Relaxed structures from a DFT study of interstitial C near the interface of SiO2 on 4H-SiC(11-20)

They can include metastable forms and reference structures, such as a clean host or a free molecule. Learned potentials proposed many of the starting structures, and made any amorphous part.

A periodic cell (C81H4O57Si106, charge +2), relaxed in r2SCAN:
248
Lattice="10.6618 0 0 0 10.0772 0 0.455 0.5969 26.1351" pbc="T T T"
C 7.963 2.154 0.184
Si 2.845 0.131 0.64
C 2.829 2.038 0.561
Si 1.013 2.57 0.705
Si 6.258 2.77 0.708
Si 4.548 5.175 0.72
C 4.556 7.078 0.683
Si 6.341 7.576 0.733
C 0.937 4.471 0.764
C 6.315 4.612 0.779
Si 9.924 5.26 0.778
C 10.075 7.148 0.769
C 1.098 9.461 0.76
Si 1.214 7.614 0.909
C 6.695 9.476 1.091
C 8.118 9.464 1.329
Si 8.99 2.614 2.085
Si 0.159 0.094 2.235
C 0.092 1.967 2.205
C 5.486 2.01 2.247
Si 3.691 2.622 2.183
C 3.686 4.509 2.238
C 9.009 4.519 2.247
C 3.721 9.578 2.223
Si 1.91 5.1 2.293
Si 7.227 5.134 2.322
C 7.266 7.008 2.274
Si 9.062 7.525 2.307
Si 3.732 7.674 2.291
Si 5.497 0.124 2.368
C 1.997 6.978 2.389
C 9 9.541 2.367
C 2.789 2.005 3.733
C 8.128 1.997 3.698
Si 2.811 0.115 3.784
Si 1 2.609 3.789
Si 6.344 2.625 3.807
C 1.014 4.49 3.811
C 6.345 4.506 3.826
Si 4.57 5.141 3.805
Si 9.905 5.098 3.825
C 4.614 7.041 3.803
C 9.932 7.017 3.836
Si 6.374 7.662 3.848
C 1.025 9.544 3.776
Si 8.091 0.117 3.913
Si 1.053 7.651 3.855
C 6.345 9.552 3.888
C 0.128 1.996 5.322
C 5.456 2.004 5.334
Si 3.676 2.631 5.317
Si 9.02 2.625 5.31
C 3.682 4.518 5.328
C 9.012 4.507 5.342
C 3.676 9.558 5.33
Si 1.908 5.139 5.36
Si 7.238 5.141 5.369
C 1.921 7.037 5.368
C 7.258 7.036 5.356
Si 3.697 7.668 5.352
Si 9.022 7.66 5.381
C 9.027 9.552 5.368
Si 0.14 10.186 5.351
Si 5.447 10.189 5.4
C 2.791 2.01 6.849
C 8.122 2.008 6.844
Si 1.016 2.632 6.886
Si 6.343 2.635 6.888
C 1.02 4.518 6.882
C 6.349 4.521 6.886
Si 9.91 5.148 6.893
Si 4.574 5.153 6.884
C 4.583 7.048 6.869
C 9.917 7.043 6.887
Si 1.029 7.671 6.906
Si 6.355 7.673 6.901
C 1.018 9.56 6.878
C 6.349 9.56 6.904
Si 2.79 10.194 6.883
Si 8.124 10.193 6.911
C 5.455 2.017 8.417
C 10.785 2.017 8.419
Si 3.678 2.64 8.406
Si 9.011 2.642 8.411
C 3.687 4.527 8.408
C 9.018 4.528 8.409
Si 1.913 5.159 8.433
Si 7.244 5.16 8.431
C 1.918 7.054 8.422
C 7.25 7.053 8.416
Si 3.692 7.679 8.415
Si 9.023 7.679 8.433
C 3.681 9.567 8.408
C 9.015 9.567 8.423
Si 5.456 10.2 8.441
Si 10.788 10.201 8.431
C 2.783 2.018 9.926
C 8.116 2.024 9.94
C 4.59 7.057 9.927
C 9.922 7.061 9.949
Si 1.011 2.649 9.98
Si 6.34 2.648 9.971
C 1.026 4.535 9.962
C 6.357 4.535 9.957
Si 4.582 5.164 9.956
Si 9.915 5.167 9.953
Si 1.03 7.689 9.966
Si 6.363 7.688 9.957
C 1.011 9.58 9.96
C 6.344 9.576 9.961
Si 2.787 10.203 9.955
Si 8.119 10.207 9.964
C 5.439 2.034 11.507
C 10.769 2.047 11.535
Si 3.663 2.648 11.466
Si 9 2.658 11.485
C 3.693 4.529 11.481
C 9.031 4.545 11.476
Si 1.928 5.176 11.506
Si 7.256 5.175 11.495
C 1.928 7.07 11.483
C 7.28 7.071 11.472
Si 3.701 7.68 11.462
Si 9.049 7.702 11.494
C 3.675 9.57 11.482
C 9.006 9.588 11.487
Si 5.438 10.22 11.497
Si 10.779 10.225 11.511
C 2.73 2.008 12.941
C 4.65 7.009 12.924
C 8.077 2.021 13.005
C 6.376 4.546 13.043
Si 4.595 5.134 13.028
Si 9.95 5.206 12.995
C 9.954 7.088 13.029
Si 1.072 7.718 13.039
Si 6.383 7.715 12.986
C 0.996 9.594 13.041
C 6.304 9.606 13.02
Si 2.761 10.207 13.019
Si 8.081 10.202 13.022
Si 1.014 2.699 13.097
Si 6.326 2.665 13.068
C 1.077 4.594 13.072
Si 8.964 2.713 14.448
Si 3.861 7.66 14.424
Si 3.559 2.576 14.469
C 9.037 4.593 14.495
Si 7.289 5.283 14.522
C 7.263 7.143 14.529
C 2.077 7.184 14.549
C 3.723 9.503 14.5
C 8.985 9.537 14.499
Si 10.693 10.195 14.549
C 5.347 2.027 14.597
C 10.705 2.013 14.619
C 3.718 4.48 14.602
Si 1.989 5.306 14.626
Si 9.022 7.683 14.557
Si 5.444 10.211 14.609
H 8.492 9.912 15.405
H 2.847 2.069 15.658
O 4.764 7.25 15.761
O 3.057 9.468 15.82
O 5.447 2.688 15.91
O 0.958 5.028 15.852
O 6.439 4.991 15.883
Si 10.014 5.296 15.938
O 9.705 6.907 15.879
O 0.557 9.437 15.898
O 6.198 9.464 15.862
O 8.396 2.333 15.953
O 0.289 2.408 16.035
Si 4.981 4.288 15.996
Si 6.296 7.819 15.995
Si 1.79 8.388 15.969
Si 9.612 2.8 16.948
O 9.57 4.416 17.238
O 1.719 7.571 17.348
O 4.34 4.685 17.413
O 6.948 7.54 17.46
O 9.505 2.063 18.346
Si 1.824 7.86 18.923
Si 7.202 8.247 18.902
Si 4.595 4.33 18.953
O 8.679 8.942 18.962
O 4.132 2.813 19.197
O 3.413 8.088 19.18
O 5.915 9.217 19.158
O 6.178 4.43 19.289
O 0.747 9.041 19.25
O 3.66 10.475 19.73
Si 9.266 2.157 19.927
O 3.746 5.288 19.92
O 1.458 6.589 19.862
Si 4.46 9.108 19.859
Si 9.958 9.285 19.921
O 1.705 2.181 20.101
O 7.199 7.222 20.146
Si 3.284 1.865 20.156
O 7.728 2.51 20.312
O 9.755 0.72 20.454
Si 6.895 3.864 20.623
O 10.136 3.291 20.674
Si 2.485 5.762 20.802
Si 0.968 3.083 21.224
O 7.816 5.008 21.291
O 9.981 8.402 21.297
O 1.684 4.513 21.431
O 4.653 8.698 21.419
Si 7.218 6.48 21.565
O 3.612 2.081 21.734
O 5.72 3.633 21.713
O 3.076 6.645 22.036
O 5.727 6.43 22.194
O 5.978 1.2 22.359
Si 4.46 7.413 22.373
Si 4.962 2.46 22.481
O 8.209 9.873 22.515
Si 9.081 8.515 22.61
O 0.964 2.35 22.698
O 8.138 7.221 22.685
Si 7.371 1.012 23.096
O 8.248 2.359 23.389
O 4.458 7.918 23.918
O 4.628 2.85 24.015
O 10.155 4 23.987
O 9.953 8.572 23.994
Si 0.901 3.191 24.069
O 2.307 3.993 24.286
O 7.577 4.765 24.279
Si 8.674 3.537 24.451
O 6.937 0.607 24.613
Si 3.694 3.623 25.085
Si 3.998 8.348 25.377
O 0.744 2.472 25.531
O 4.324 5.073 25.528
Si 7.747 5.86 25.483
O 7.477 7.492 25.508
Si 10.313 8.926 25.49
O 3.978 9.991 25.514
O 0.923 9.952 25.552
O 9.345 5.661 25.688
O 2.5 7.746 25.699
H 5.851 2.884 25.755
Si 7.766 1.086 25.867
H 1.918 5.466 26.026
O 9.117 10.03 26.093

A periodic cell (C81H4O57Si106), relaxed in r2SCAN:
248
Lattice="10.6618 0 0 0 10.0772 0 0.455 0.5969 26.1351" pbc="T T T"
C 6.4 9.555 0.337
C 2.834 2.07 0.548
C 8.137 2.159 0.483
Si 2.808 0.151 0.586
Si 8.124 0.247 0.62
C 4.545 7.074 0.633
Si 6.33 7.652 0.614
Si 1.037 2.653 0.729
Si 6.36 2.766 0.703
C 0.936 4.551 0.741
Si 4.574 5.186 0.689
Si 9.927 5.394 0.75
C 10.032 7.261 0.71
C 1.106 9.521 0.717
C 6.349 4.624 0.775
Si 1.165 7.682 0.864
Si 5.431 0.21 1.77
Si 3.694 2.674 2.143
Si 9.069 2.796 2.097
Si 0.167 0.193 2.179
C 0.155 2.079 2.231
C 5.455 2.077 2.157
C 3.668 4.539 2.2
C 9.039 4.677 2.235
C 7.222 7.144 2.219
Si 3.712 7.694 2.228
Si 9.021 7.811 2.22
C 3.713 9.607 2.155
C 9.055 9.702 2.151
Si 1.904 5.172 2.263
Si 7.241 5.235 2.285
C 1.963 7.043 2.348
C 6.596 10.051 3.128
Si 2.853 0.169 3.736
Si 8.267 0.393 3.669
C 2.823 2.059 3.722
C 8.24 2.23 3.706
Si 6.382 2.612 3.739
C 1.052 9.624 3.744
Si 1.035 2.688 3.779
C 6.34 4.542 3.796
C 1.018 4.572 3.802
Si 4.54 5.127 3.767
Si 9.91 5.24 3.793
C 4.506 6.987 3.769
C 9.901 7.144 3.766
Si 6.252 7.539 3.809
Si 1.03 7.732 3.811
C 6.137 9.296 4.154
Si 0.14 0.18 5.299
C 5.495 2.018 5.32
C 0.156 2.071 5.321
Si 3.702 2.655 5.295
Si 9.061 2.747 5.299
C 3.68 4.538 5.326
C 9.034 4.613 5.337
Si 1.908 5.197 5.336
Si 7.24 5.173 5.341
C 1.897 7.095 5.348
C 7.235 7.061 5.337
Si 3.674 7.7 5.316
Si 8.991 7.756 5.292
C 3.67 9.598 5.331
C 8.981 9.665 5.257
Si 5.446 0.139 5.53
C 2.805 2.052 6.844
C 8.144 2.082 6.833
C 9.892 7.132 6.848
Si 2.777 0.161 6.866
Si 8.127 0.187 6.853
Si 1.03 2.69 6.869
Si 6.361 2.68 6.866
C 1.02 4.581 6.876
C 6.351 4.562 6.878
Si 4.576 5.192 6.858
Si 9.908 5.235 6.868
C 4.575 7.091 6.851
Si 1.011 7.731 6.871
Si 6.354 7.712 6.883
C 1.001 9.619 6.857
C 6.363 9.6 6.998
C 5.464 2.06 8.416
C 10.794 2.069 8.413
Si 3.685 2.682 8.39
Si 9.02 2.696 8.393
C 3.688 4.571 8.4
C 9.024 4.584 8.399
Si 1.913 5.209 8.411
Si 7.246 5.203 8.412
C 1.908 7.106 8.405
C 7.248 7.093 8.41
Si 3.687 7.722 8.39
Si 9.017 7.737 8.398
C 3.676 9.61 8.408
C 9.013 9.625 8.394
Si 10.786 10.252 8.406
Si 5.457 10.242 8.475
C 2.789 2.058 9.921
C 8.123 2.069 9.935
Si 4.582 5.203 9.939
Si 9.915 5.213 9.935
C 4.586 7.097 9.916
C 9.918 7.108 9.932
Si 1.028 7.732 9.944
Si 6.363 7.726 9.944
C 1.008 9.624 9.949
Si 2.785 10.242 9.944
Si 8.121 10.251 9.941
Si 1.015 2.692 9.963
Si 6.345 2.689 9.96
C 1.028 4.58 9.954
C 6.359 4.575 9.952
C 6.345 9.615 9.991
Si 3.701 7.714 11.447
C 5.444 2.068 11.506
C 10.774 2.083 11.528
Si 3.668 2.681 11.455
Si 9.004 2.694 11.476
C 3.695 4.563 11.476
C 9.034 4.582 11.47
Si 1.928 5.212 11.491
Si 7.257 5.208 11.483
C 1.926 7.106 11.473
C 7.279 7.104 11.467
Si 9.048 7.737 11.476
C 3.675 9.604 11.483
C 9.007 9.624 11.476
Si 5.441 10.253 11.505
Si 10.78 10.26 11.495
C 2.735 2.037 12.936
C 4.649 7.038 12.917
C 8.084 2.05 13.009
C 6.378 4.573 13.039
Si 4.597 5.161 13.02
Si 9.95 5.234 12.986
C 9.952 7.116 13.02
Si 1.071 7.746 13.025
Si 6.384 7.742 12.978
C 0.996 9.622 13.031
C 6.305 9.632 13.03
Si 2.762 10.234 13.015
Si 8.083 10.23 13.011
Si 1.017 2.727 13.083
Si 6.33 2.691 13.062
C 1.08 4.624 13.065
Si 3.857 7.682 14.415
Si 3.565 2.597 14.461
Si 8.972 2.735 14.456
C 9.037 4.614 14.494
Si 7.287 5.303 14.516
C 2.074 7.207 14.542
C 7.262 7.162 14.522
Si 9.021 7.704 14.548
C 3.721 9.525 14.505
C 8.987 9.56 14.492
Si 10.696 10.218 14.537
C 5.354 2.043 14.593
C 10.715 2.037 14.609
C 3.723 4.501 14.603
Si 1.99 5.328 14.615
Si 5.448 10.225 14.616
H 8.494 9.935 15.396
H 2.863 2.086 15.654
O 0.96 5.052 15.843
O 4.757 7.26 15.752
O 3.058 9.476 15.83
O 5.46 2.701 15.906
O 6.435 5.008 15.879
Si 10.015 5.313 15.934
O 9.704 6.924 15.872
O 0.56 9.462 15.888
O 6.194 9.466 15.873
O 8.433 2.345 15.973
O 0.322 2.429 16.022
Si 4.983 4.296 16.004
Si 6.293 7.818 15.992
Si 1.784 8.402 15.97
Si 9.66 2.805 16.961
O 9.593 4.426 17.238
O 1.679 7.575 17.342
O 4.345 4.64 17.434
O 6.941 7.482 17.444
O 9.625 2.057 18.357
Si 1.772 7.791 18.935
Si 7.185 8.147 18.913
O 8.643 8.875 18.945
Si 4.574 4.271 18.981
O 5.885 9.097 19.143
O 4.07 2.775 19.242
O 3.359 8.009 19.189
O 6.148 4.343 19.328
O 0.686 8.947 19.303
O 3.674 10.409 19.615
O 1.422 6.487 19.836
Si 4.428 9.026 19.841
Si 9.294 2.095 19.935
O 3.744 5.267 19.917
Si 9.886 9.201 19.959
O 7.21 7.117 20.149
Si 3.313 1.751 20.206
O 1.729 2.047 20.198
O 7.747 2.443 20.211
O 9.703 0.641 20.465
Si 6.882 3.732 20.64
O 10.16 3.194 20.735
Si 2.469 5.7 20.8
Si 0.993 2.986 21.289
O 7.773 4.892 21.307
O 9.831 8.332 21.315
O 1.714 4.423 21.42
O 4.616 8.647 21.4
Si 7.204 6.374 21.583
O 5.761 3.369 21.727
O 3.726 1.812 21.764
O 3.041 6.61 22.016
O 5.689 6.368 22.165
Si 4.432 7.367 22.371
Si 5.026 2.243 22.6
O 8.145 7.04 22.716
Si 9.076 8.359 22.737
O 6.012 0.988 22.754
O 1.026 2.282 22.76
O 8.143 9.657 22.921
Si 7.281 0.69 23.71
O 8.125 2.07 23.865
O 4.418 7.888 23.894
O 10.181 8.291 23.923
O 4.574 2.834 24.026
O 10.085 3.811 24.01
Si 0.887 3.132 24.128
O 2.268 3.999 24.299
O 7.618 4.594 24.391
Si 8.681 3.343 24.698
Si 3.675 3.638 25.088
O 6.536 10.321 25.083
O 7.459 7.44 25.434
Si 3.963 8.349 25.358
Si 10.327 9.005 25.36
O 9.2 10.164 25.443
O 4.348 5.071 25.497
Si 7.783 5.823 25.468
O 1.004 9.967 25.489
O 3.899 9.992 25.452
O 0.77 2.463 25.604
O 9.391 5.673 25.647
H 6.086 2.886 25.659
O 2.47 7.75 25.682
H 1.928 5.546 26.012

A periodic cell (C81H4O57Si106, charge +1, net moment 1 μB), relaxed in r2SCAN:
248
Lattice="10.6618 0 0 0 10.0772 0 0.455 0.5969 26.1351" pbc="T T T"
C 8.018 2.161 0.25
Si 2.841 0.139 0.647
C 2.841 2.049 0.571
Si 1.026 2.588 0.718
Si 6.29 2.76 0.713
Si 4.572 5.181 0.726
C 4.585 7.082 0.691
C 10.07 7.173 0.724
C 0.946 4.486 0.766
C 6.334 4.61 0.799
Si 9.934 5.293 0.771
Si 6.386 7.575 0.751
C 1.1 9.473 0.763
Si 1.199 7.628 0.889
C 6.7 9.446 1.143
C 7.868 9.785 1.802
Si 8.991 2.633 2.052
Si 0.151 0.125 2.24
C 0.1 1.99 2.213
Si 3.699 2.64 2.187
C 3.691 4.523 2.242
C 3.704 9.588 2.231
Si 5.457 0.162 2.348
C 5.486 2.031 2.257
C 9.029 4.535 2.251
Si 1.915 5.117 2.29
Si 7.252 5.15 2.327
C 7.296 7.017 2.292
Si 9.098 7.567 2.281
Si 3.733 7.682 2.283
C 9.061 9.451 2.347
C 1.994 6.991 2.38
C 2.792 2.016 3.739
C 8.136 2.033 3.706
Si 2.803 0.125 3.785
Si 1.003 2.623 3.785
Si 6.349 2.647 3.806
C 1.024 4.498 3.815
C 6.351 4.523 3.832
Si 9.916 5.112 3.821
Si 4.577 5.157 3.801
C 9.944 7.008 3.829
C 4.615 7.057 3.805
Si 1.051 7.657 3.845
Si 6.381 7.677 3.837
C 1.024 9.555 3.778
Si 8.07 0.176 3.905
C 6.319 9.574 3.889
C 0.129 2.009 5.325
C 5.457 2.018 5.339
Si 3.677 2.643 5.313
Si 9.022 2.646 5.307
C 3.687 4.531 5.331
C 9.018 4.521 5.346
Si 3.698 7.68 5.346
C 3.67 9.57 5.336
Si 0.138 10.197 5.338
Si 5.438 0.126 5.399
Si 1.912 5.151 5.354
Si 7.243 5.156 5.365
C 1.925 7.049 5.369
C 7.259 7.051 5.358
Si 9.029 7.663 5.354
C 9.02 9.56 5.35
C 8.123 2.018 6.846
C 2.791 2.021 6.851
Si 1.016 2.643 6.881
Si 6.344 2.647 6.885
C 1.022 4.53 6.884
C 6.352 4.534 6.889
Si 4.577 5.164 6.88
Si 9.911 5.161 6.886
C 4.585 7.059 6.871
C 9.916 7.057 6.883
Si 1.029 7.681 6.897
Si 6.359 7.684 6.894
C 1.013 9.571 6.876
C 6.346 9.572 6.906
Si 2.786 10.204 6.879
Si 8.12 10.203 6.899
C 5.455 2.027 8.42
C 10.785 2.027 8.42
Si 3.677 2.649 8.403
Si 9.011 2.651 8.407
C 3.688 4.537 8.409
C 9.019 4.538 8.411
Si 1.913 5.168 8.428
Si 7.245 5.17 8.427
C 1.918 7.064 8.422
C 7.251 7.063 8.417
Si 3.692 7.688 8.41
Si 9.024 7.688 8.423
C 3.678 9.577 8.409
C 9.013 9.577 8.418
Si 5.454 10.209 8.437
Si 10.786 10.21 8.424
C 2.783 2.026 9.927
C 8.116 2.032 9.942
Si 9.914 5.175 9.949
C 4.589 7.065 9.927
C 9.921 7.07 9.948
Si 1.01 2.657 9.976
Si 6.34 2.656 9.969
C 1.026 4.543 9.962
C 6.357 4.543 9.959
Si 4.581 5.172 9.953
Si 1.029 7.697 9.961
Si 6.363 7.695 9.953
C 1.008 9.589 9.959
C 6.342 9.584 9.962
Si 2.785 10.211 9.952
Si 8.118 10.215 9.957
C 5.439 2.041 11.509
C 10.768 2.053 11.535
Si 3.663 2.654 11.464
Si 8.999 2.664 11.485
C 3.692 4.535 11.482
C 9.031 4.551 11.477
Si 1.926 5.182 11.504
Si 7.254 5.181 11.493
C 1.926 7.076 11.484
C 7.278 7.077 11.473
Si 3.7 7.686 11.459
Si 9.048 7.708 11.49
C 3.673 9.576 11.484
C 9.004 9.594 11.485
Si 5.437 10.226 11.495
Si 10.778 10.231 11.507
C 2.729 2.013 12.941
C 4.647 7.014 12.925
C 8.077 2.026 13.011
C 6.375 4.551 13.044
Si 4.593 5.138 13.027
Si 9.948 5.21 12.995
C 9.951 7.092 13.029
Si 1.07 7.722 13.038
Si 6.381 7.719 12.985
C 0.994 9.598 13.039
C 6.301 9.61 13.021
Si 2.759 10.212 13.019
Si 8.079 10.206 13.02
Si 1.012 2.703 13.093
Si 6.325 2.669 13.068
C 1.076 4.599 13.072
Si 3.856 7.663 14.424
Si 3.559 2.579 14.468
Si 8.964 2.716 14.456
C 9.034 4.595 14.498
Si 7.285 5.285 14.522
C 7.26 7.145 14.528
C 3.719 9.505 14.503
C 8.983 9.54 14.498
Si 10.691 10.199 14.546
C 5.347 2.028 14.597
C 10.707 2.017 14.617
C 3.717 4.483 14.603
Si 1.987 5.309 14.625
C 2.073 7.188 14.552
Si 9.019 7.685 14.556
Si 5.442 10.212 14.61
H 8.492 9.915 15.404
H 2.85 2.071 15.658
O 4.759 7.25 15.759
O 3.055 9.466 15.825
O 5.447 2.689 15.911
O 0.956 5.033 15.851
O 6.434 4.992 15.883
Si 10.012 5.298 15.94
O 9.701 6.909 15.879
O 0.556 9.444 15.895
O 6.195 9.461 15.863
O 8.411 2.332 15.966
O 0.301 2.411 16.031
Si 4.977 4.288 16.002
Si 6.292 7.815 15.995
Si 1.784 8.39 15.976
Si 9.632 2.797 16.958
O 9.577 4.416 17.24
O 4.331 4.678 17.416
O 1.692 7.577 17.356
O 6.94 7.518 17.456
O 9.562 2.061 18.357
Si 1.784 7.864 18.937
Si 7.189 8.225 18.903
O 8.651 8.946 18.931
Si 4.576 4.347 18.967
O 5.891 9.178 19.144
O 4.099 2.842 19.232
O 3.371 8.092 19.189
O 6.157 4.448 19.297
O 0.703 9.041 19.258
O 3.678 10.483 19.664
Si 9.265 2.155 19.935
O 3.732 5.333 19.905
O 1.427 6.59 19.877
Si 4.439 9.1 19.853
Si 9.906 9.277 19.928
O 1.714 2.142 20.148
Si 3.296 1.844 20.181
O 7.724 2.53 20.25
O 7.211 7.212 20.151
O 9.692 0.705 20.475
Si 6.882 3.858 20.621
O 10.145 3.272 20.697
Si 2.473 5.772 20.81
Si 0.976 3.067 21.252
O 7.798 4.996 21.297
O 9.902 8.379 21.276
O 1.702 4.497 21.421
O 4.624 8.709 21.416
Si 7.216 6.474 21.579
O 5.713 3.581 21.701
O 3.668 1.976 21.753
O 3.063 6.656 22.042
O 5.71 6.437 22.174
O 6.058 1.165 22.434
Si 4.449 7.425 22.381
Si 5.007 2.398 22.512
O 0.992 2.346 22.723
O 8.133 7.185 22.707
Si 9.127 8.452 22.679
O 8.251 9.814 22.761
Si 7.399 0.983 23.283
O 8.309 2.335 23.44
O 4.466 7.933 23.92
O 10.177 8.334 23.917
O 4.635 2.843 24.018
O 10.181 4.003 24.001
Si 0.92 3.192 24.094
O 2.328 3.994 24.296
O 7.592 4.736 24.302
Si 8.709 3.523 24.501
O 6.863 0.794 24.803
Si 3.717 3.624 25.097
Si 4.018 8.353 25.393
Si 10.315 8.97 25.39
O 0.767 2.471 25.55
O 4.346 5.076 25.532
Si 7.759 5.848 25.495
O 7.489 7.477 25.512
O 0.992 9.929 25.543
O 3.979 9.995 25.528
O 9.176 10.093 25.504
O 9.354 5.639 25.693
O 2.53 7.739 25.713
H 5.881 2.933 25.752
Si 7.994 1.006 25.938
H 1.933 5.481 26.032

A periodic cell (C81H4O57Si106, charge -2), relaxed in r2SCAN:
248
Lattice="10.6618 0 0 0 10.0772 0 0.455 0.5969 26.1351" pbc="T T T"
C 8.141 2.169 0.295
C 6.659 8.972 0.345
C 2.845 2.018 0.615
Si 6.288 7.309 0.613
Si 2.835 0.098 0.708
C 4.479 6.947 0.724
C 10.01 7.217 0.702
Si 6.323 2.53 0.803
Si 1.022 2.572 0.751
C 0.905 4.481 0.762
Si 4.547 5.073 0.771
Si 9.878 5.329 0.77
C 1.119 9.469 0.793
C 6.299 4.45 0.866
Si 1.143 7.63 0.885
C 6.21 10.045 0.996
Si 8.997 2.626 2.018
Si 0.04 0.091 2.223
C 0.105 1.988 2.238
Si 3.659 2.639 2.246
C 7.237 6.989 2.234
Si 8.996 7.773 2.214
C 3.624 4.502 2.283
C 9.017 4.539 2.26
Si 1.86 5.117 2.293
Si 7.239 5.12 2.326
Si 3.675 7.649 2.295
C 3.607 9.552 2.316
C 9.008 9.576 2.297
C 5.393 2.074 2.406
C 1.928 6.981 2.39
Si 5.311 0.212 2.462
Si 8.109 0.131 3.718
C 8.101 2.04 3.697
Si 2.724 0.105 3.817
C 2.741 2.001 3.787
Si 0.962 2.619 3.787
Si 6.33 2.664 3.844
C 0.978 4.502 3.831
Si 4.548 5.149 3.805
Si 9.87 5.153 3.799
C 4.572 7.043 3.817
C 9.87 7.04 3.793
Si 0.976 7.671 3.833
Si 6.345 7.679 3.761
C 0.98 9.556 3.81
C 6.324 4.537 3.863
C 6.321 9.562 3.861
C 10.748 2.009 5.341
Si 3.65 2.632 5.317
Si 8.976 2.639 5.271
C 3.653 4.524 5.348
C 8.983 4.527 5.348
Si 1.876 5.154 5.341
C 7.218 7.064 5.338
Si 3.661 7.681 5.333
Si 8.989 7.696 5.311
C 8.965 9.582 5.345
Si 10.738 10.19 5.322
C 5.431 2.014 5.38
Si 7.217 5.176 5.356
C 1.884 7.05 5.369
C 3.655 9.568 5.358
Si 5.441 10.193 5.367
C 2.756 2.019 6.871
C 8.091 2.024 6.855
Si 0.977 2.642 6.866
Si 6.317 2.648 6.887
C 0.988 4.53 6.891
C 6.322 4.538 6.9
Si 4.547 5.164 6.87
Si 9.875 5.167 6.862
C 4.553 7.058 6.876
C 9.878 7.063 6.874
Si 0.991 7.685 6.878
Si 6.329 7.688 6.862
C 0.982 9.574 6.884
C 6.319 9.571 6.911
Si 2.758 10.201 6.87
Si 8.095 10.205 6.861
C 5.424 2.028 8.438
C 10.753 2.028 8.429
Si 3.646 2.648 8.396
Si 8.979 2.652 8.389
C 3.657 4.537 8.418
C 8.991 4.541 8.414
Si 1.882 5.169 8.412
Si 7.216 5.173 8.413
C 1.887 7.065 8.424
C 7.221 7.066 8.412
Si 3.663 7.688 8.395
Si 8.995 7.694 8.398
C 3.65 9.576 8.421
C 8.982 9.582 8.42
Si 5.427 10.209 8.419
Si 10.755 10.21 8.409
C 2.753 2.026 9.937
C 8.087 2.034 9.948
Si 4.553 5.172 9.941
Si 9.885 5.177 9.932
C 4.562 7.065 9.93
C 9.893 7.072 9.945
Si 1.002 7.698 9.945
Si 6.337 7.696 9.933
Si 2.758 10.21 9.942
Si 8.092 10.215 9.94
Si 0.979 2.657 9.963
Si 6.311 2.657 9.961
C 0.998 4.545 9.966
C 6.33 4.545 9.964
C 0.981 9.59 9.964
C 6.315 9.585 9.963
Si 3.676 7.687 11.448
C 5.411 2.041 11.515
C 10.741 2.054 11.538
Si 3.635 2.653 11.457
Si 8.971 2.665 11.475
C 3.666 4.536 11.486
C 9.005 4.553 11.477
Si 1.9 5.183 11.492
Si 7.228 5.182 11.481
C 1.901 7.077 11.484
C 7.253 7.078 11.47
Si 9.023 7.709 11.474
C 3.648 9.577 11.487
C 8.977 9.596 11.486
Si 5.413 10.225 11.483
Si 10.752 10.231 11.495
C 2.703 2.014 12.945
C 4.625 7.014 12.925
C 8.051 2.027 13.014
C 6.351 4.551 13.044
Si 4.569 5.138 13.02
Si 9.923 5.21 12.983
C 9.929 7.093 13.025
Si 1.048 7.722 13.027
Si 6.359 7.719 12.973
C 0.971 9.598 13.039
C 6.278 9.61 13.018
Si 2.736 10.211 13.01
Si 8.056 10.206 13.01
Si 0.986 2.703 13.082
Si 6.299 2.669 13.06
C 1.052 4.6 13.072
Si 3.838 7.665 14.419
Si 3.535 2.58 14.463
Si 8.941 2.716 14.452
C 9.01 4.596 14.495
Si 7.26 5.287 14.514
C 7.238 7.147 14.524
Si 8.997 7.686 14.545
C 3.697 9.507 14.497
C 8.961 9.54 14.495
Si 10.67 10.197 14.537
C 5.323 2.029 14.591
C 10.683 2.017 14.61
C 3.695 4.484 14.606
Si 1.965 5.31 14.616
C 2.054 7.19 14.55
Si 5.42 10.212 14.596
H 8.472 9.913 15.402
H 2.839 2.076 15.662
O 0.934 5.039 15.848
O 4.743 7.261 15.761
O 3.034 9.472 15.822
O 5.436 2.687 15.906
O 6.413 4.994 15.88
Si 9.988 5.301 15.929
O 9.679 6.911 15.873
O 0.535 9.444 15.892
O 6.173 9.47 15.856
O 8.398 2.334 15.97
O 0.287 2.417 16.022
Si 4.959 4.283 16.002
Si 6.279 7.824 15.992
Si 1.767 8.391 15.972
Si 9.624 2.8 16.956
O 9.559 4.421 17.233
O 4.324 4.657 17.422
O 6.946 7.537 17.445
O 1.691 7.579 17.352
O 9.583 2.065 18.351
Si 1.793 7.868 18.938
Si 7.199 8.226 18.909
O 8.663 8.947 18.937
Si 4.594 4.346 18.98
O 5.898 9.176 19.137
O 3.381 8.097 19.177
O 0.709 9.047 19.238
O 4.12 2.845 19.26
O 6.176 4.455 19.281
O 3.698 10.483 19.615
Si 9.296 2.177 19.94
O 3.748 5.357 19.881
O 1.441 6.588 19.866
Si 4.447 9.102 19.859
Si 9.921 9.279 19.944
O 7.211 7.198 20.132
Si 3.357 1.824 20.227
O 1.776 2.123 20.204
O 7.758 2.573 20.211
O 9.713 0.717 20.457
Si 6.89 3.874 20.628
O 10.21 3.285 20.658
Si 2.496 5.78 20.81
Si 1.014 3.061 21.286
O 7.807 5.015 21.283
O 9.953 8.382 21.276
O 1.746 4.496 21.406
O 4.62 8.725 21.418
Si 7.234 6.493 21.591
O 5.695 3.608 21.674
O 3.799 1.872 21.77
O 3.08 6.677 22.019
O 5.723 6.473 22.169
O 6.278 1.253 22.375
Si 4.456 7.447 22.414
Si 5.125 2.368 22.544
O 1.031 2.348 22.737
O 8.182 7.197 22.667
Si 9.177 8.465 22.702
O 8.308 9.816 22.724
O 8.674 2.374 23.241
Si 7.642 1.107 23.255
O 4.419 7.934 23.937
O 10.217 8.338 23.923
O 4.695 2.78 24.029
Si 0.988 3.183 24.135
O 10.303 4.064 24.064
O 2.422 3.929 24.284
O 7.622 4.526 24.291
Si 8.847 3.427 24.535
O 7.111 1.216 24.728
Si 3.778 3.536 25.143
O 7.221 7.134 25.345
O 9.415 10.368 25.31
Si 3.972 8.291 25.448
Si 10.337 9.067 25.382
O 4.371 5.002 25.539
Si 7.683 5.6 25.517
O 1.11 9.879 25.527
O 0.83 2.429 25.558
O 3.971 9.931 25.592
O 9.293 5.631 25.708
O 2.475 7.687 25.719
H 5.851 2.833 25.857
H 1.913 5.473 26.04
Si 8.098 0.938 26.065
